First-principles data

DFT-PBEsol predicts that LiPoO2Br (P2_1/m, monoclinic) (remark: without LO-TO splitting) has a top zone-centre optical mode of 707 cm-1.

DFT-PBEsol gives LaZrSbO6 (P312, trigonal) (remark: without LO-TO splitting) a top zone-centre optical mode of 635 cm-1.

DFT-PBEsol predicts that NiCu3Al3 (R3m) (remark: without LO-TO splitting) has a top zone-centre optical mode of 339 cm-1.

Stillinger-Weber (force field) predicts that CdZn4Se2Te3 (Cm, monoclinic) (remark: without LO-TO splitting) has a top zone-centre optical mode of 311 cm-1.

PET-OMAD-S (machine-learned potential) gives Zr2Ru3PdSi3 (Amm2, orthorhombic) (remark: without LO-TO splitting) a top zone-centre optical mode of 406 cm-1.

DFT-PBEsol predicts that MgSc2Hf (R-3m, rhombohedral) (remark: without LO-TO splitting) has a top zone-centre optical mode of 230 cm-1.

SevenNet-0 (machine-learned potential) predicts that GdNiAl (P-62m, hexagonal) (remark: without LO-TO splitting) has a top zone-centre optical mode of 286 cm-1.

SevenNet-l3i5 (machine-learned potential) predicts that Rb3O4F (I4/mmm, tetragonal) (remark: without LO-TO splitting) has a top zone-centre optical mode of 1158 cm-1.

SevenNet-0 (machine-learned potential) predicts that MnFe3PtNi3 (P4mm, tetragonal) (remark: without LO-TO splitting) has a top zone-centre optical mode of 322 cm-1.

SevenNet-l3i5 (machine-learned potential) predicts that Ni2AuZn (I-4m2) (remark: without LO-TO splitting) has a top zone-centre optical mode of 194 cm-1.

MACE-MPA-0 (machine-learned potential) gives Ga2Si2O7 (C2/m, monoclinic) (remark: without LO-TO splitting) a top zone-centre optical mode of 1182 cm-1.

DFT-PBEsol gives Mn4NiAuN2 (P-6m2, hexagonal) (remark: without LO-TO splitting) a top zone-centre optical mode of 533 cm-1.